Calculated properties

Compound	Symmetry	System	Method	Remark	Result
trigonal TaSnTiS₆	P3m1, No. 156	-	r2SCAN+rVV10	-	density of states within about 0.2 eV of the Fermi level 0.300 states/eV per atom
orthorhombic Zn₂MgLa	Amm2, No. 38	-	optPBE-vdW	-	density of states within about 0.2 eV of the Fermi level 0.593 states/eV per atom; mean Fermi velocity 3.546 10⁵ m/s
orthorhombic PbGe₃	Cmcm, No. 63	-	PBEsol	-	density of states within about 0.2 eV of the Fermi level 0.107 states/eV per atom; shear modulus (Hill average) 28.34 GPa; Young's modulus (Hill average) 71.71 GPa; Poisson's ratio (Hill average) 0.265; longitudinal speed of sound in a polycrystal 3.688 km/s; transverse speed of sound in a polycrystal 2.084 km/s
hexagonal manganese diselenide	P6₃/mmc, No. 194	-	LDA	not the ground state; doubtful	density of states within about 0.2 eV of the Fermi level 0.902 states/eV per atom
tetragonal RhCa₂N₂	I4/mmm, No. 139	-	LDA	-	density of states within about 0.2 eV of the Fermi level 0.672 states/eV per atom
tetragonal CuCa₂Sr	P4mm, No. 99	in the unit cell of SrCa₂Au	r2SCAN+SOC	-	density of states within about 0.2 eV of the Fermi level 0.913 states/eV per atom; mean Fermi velocity 3.559 10⁵ m/s
tetragonal Al₄Li₃Sr₂Si	P4̄m2, No. 115	-	PBEsol	-	density of states within about 0.2 eV of the Fermi level 0.426 states/eV per atom
trigonal Bi₃Sb₂Se	P3̄m1, No. 164	in the unit cell of Bi₃Sb₂Te	r2SCAN	-	density of states within about 0.2 eV of the Fermi level 0.640 states/eV per atom
Ir4Fe	R-3m	-	r2SCAN-L	-	density of states within about 0.2 eV of the Fermi level 0.996 states/eV per atom; spin polarisation near the Fermi level -10.20 %; largest spin moment on one atom 2.738 μB
1T-niobium(IV) selenide	-	+0.75% strain applied along the [11̄00] axis	LDA	-	density of states within about 0.2 eV of the Fermi level 0.533 states/eV per atom; mean Fermi velocity 5.260 10⁵ m/s; energy relative to the unstrained cell 0.446 meV/atom; uniaxial stress, positive in tension 1.010 GPa
orthorhombic V₂B₃	Cmcm, No. 63	+3% strain applied along the [100] axis	PBEsol	-	density of states within about 0.2 eV of the Fermi level 0.406 states/eV per atom; energy relative to the unstrained cell 10.16 meV/atom; uniaxial stress, positive in tension 13.02 GPa
trigonal ordered In₀.₂₅Ga₀.₇₅P₀.₅Sb₀.₅	P3m1, No. 156	ε_biax = +3% in the (0001) plane	HSE06	-	density of states within about 0.2 eV of the Fermi level 0.026 states/eV per atom; energy relative to the unstrained cell 19.69 meV/atom; mean in-plane stress, positive in tension 3.845 GPa
tetragonal NbTi₃CN₃	P4/mmm, No. 123	-	HSE06	-	density of states within about 0.2 eV of the Fermi level 0.279 states/eV per atom
tetragonal NbZrSi₂Sb₂	P4mm, No. 99	-	r2SCAN+SOC	-	density of states within about 0.2 eV of the Fermi level 0.279 states/eV per atom
tetragonal ZnMnLa₆N₂	I4/mmm, No. 139	ε_biax = -1.2% in the (110) plane	vdW-DF2	-	density of states within about 0.2 eV of the Fermi level 0.959 states/eV per atom; spin polarisation near the Fermi level -6.85 %; largest spin moment on one atom 3.640 μB
rhombohedral ZnGaIrCa	R3m, No. 160	-	r2SCAN	-	density of states within about 0.2 eV of the Fermi level 0.510 states/eV per atom; mean Fermi velocity 4.998 10⁵ m/s; Drude plasma energy (mean over directions) 4.701 eV; Drude plasma energy (in the basal plane) 5.601 eV; Drude plasma energy (along c) 1.885 eV; resistivity times mean free path, ρλ (mean over directions) 14.73 10⁻¹⁶ Ω m²
orthorhombic ordered CdSe₀.₂₅Te₀.₇₅	Cmmm, No. 65	in the unit cell of Ca₄SeTe₃	GAM	-	density of states within about 0.2 eV of the Fermi level 0.595 states/eV per atom
VS2	R-3m	+0.8% biaxial strain in the (0001) plane	LDA	-	density of states within about 0.2 eV of the Fermi level 0.772 states/eV per atom; mean Fermi velocity 2.870 10⁵ m/s; largest spin moment on one atom 0.000 μB; energy relative to the unstrained cell 1.481 meV/atom; mean in-plane stress, positive in tension 1.689 GPa
trigonal Ga₂InAsSb₂	P3m1, No. 156	under biaxial strain of -4.5% in the (101̄0) plane, other dimensions fixed	HISS	-	density of states within about 0.2 eV of the Fermi level 0.022 states/eV per atom; energy relative to the unstrained cell 57.45 meV/atom; mean in-plane stress, positive in tension -7.949 GPa
LaScSe2	R3m	on the lattice of YScSe2	mBEEF	-	density of states within about 0.2 eV of the Fermi level 0.335 states/eV per atom; mean Fermi velocity 3.444 10⁵ m/s
tetragonal W₂V₂CN	I4̄m2, No. 119	in the unit cell of Ti₂W₂CN	WC	-	density of states within about 0.2 eV of the Fermi level 0.692 states/eV per atom
orthorhombic Al₂In₂N₃Sb	Pmm2, No. 25	-	AM05	-	density of states within about 0.2 eV of the Fermi level 0.189 states/eV per atom
Sc3SiC	Pm-3m	-	r2SCAN	-	density of states within about 0.2 eV of the Fermi level 0.445 states/eV per atom; shear modulus (Hill average) 94.35 GPa; Young's modulus (Hill average) 221.9 GPa; elastic constant C11 267.8 GPa; elastic constant C12 37.19 GPa; elastic constant C44 82.48 GPa
HfRuCuSi2	I-4m2	+2.25% biaxial strain in the (001) plane	SCAN	-	density of states within about 0.2 eV of the Fermi level 0.618 states/eV per atom